Simulation summary

monoclinic Ag2SrBaS2Se (Cm) by r2SCAN → avg. distance from Ba to its 9 NNs 3.331 Å, avg. distance from Sr to its 9 NNs 3.247 Å